1. α-quartz SiO2 (space group P3_221, No. 154), H at an interstitial site, charge 0, spin 1/2, about C2 symmetry, nucleus: O with 2 Si at 1.61 to 1.62 Å, 2.42 Å from the atom with the most spin, mean of 2 alike: DD-PBE0 on HSE06 geometries (remark: this charge is never the stable one) ¹⁷O isotropic hyperfine coupling constant -9.92 MHz, uniaxial hyperfine constant b of the oxygen-17 nucleus (A∥ = a + 2b) -4.65 MHz, electric quadrupole interaction constant eQV_zz/h of O-17 -5.56 MHz, spin-up minus spin-down electron count in the atom's Voronoi cell 0.023 electrons
2. baddeleyite-type HfO2, N–H complex (N_i–H_i), charge +1, spin 1/2, about C1 symmetry, nucleus: O with 4 Hf at 2.15 to 2.27 Å, 2.58 Å from the atom with the most spin: PBEsol on HSE06 geometries (remark: this charge is never the stable one) ¹⁷O isotropic hyperfine coupling constant -14.4 MHz, uniaxial hyperfine constant b of the oxygen-17 nucleus (A∥ = a + 2b) -7.23 MHz, electric quadrupole interaction constant eQV_zz/h of O-17 -0.69 MHz, spin-up minus spin-down electron count in the atom's Voronoi cell 0.045 electrons